formula	space group	functional	remark	computed absorption onset energy minus bandgap [eV]	absorption threshold for vertical transitions at α = 10 μm⁻¹ [eV]	direct absorption coefficient at 589 nm [per μm]	ideal solar conversion efficiency of a 0.5 micron thick PV cell without phonon-assisted absorption [%]
hexagonal antiperovskite Ba3SbN	-	r2SCAN+rVV10 shifted to the HSE06 gap	-	0.24	2.02	12	24.5
DyTeI	Pmmn	r2SCAN+rVV10 shifted to the HSE06 gap	4f levels left out	0.79	2.97	0.00	5.8
TlMoH2Br8	P-1	r2SCAN+U+rVV10 shifted to the HSE06 gap	-	0.54	1.61	19	11.5
Ti2VO3(PO4)	P1	r2SCAN+U shifted to the HSE06 gap	-	0.01	2.19	5.2	21.3
SrCoN3	C2/m	r2SCAN shifted to the HSE06 gap	-	0.14	2.82	7.4	20.1
TiBr2Cl	Amm2	r2SCAN+U+rVV10 shifted to the HSE06 gap	-	0.08	3.74	0.00	6.7
NbS2Br2	P-1	r2SCAN+rVV10 shifted to the HSE06 gap	-	0.20	3.58	0.00	9.3
TlHg2InCl4	P1	r2SCAN+rVV10 shifted to the HSE06 gap	-	0.39	2.94	1.6	16.5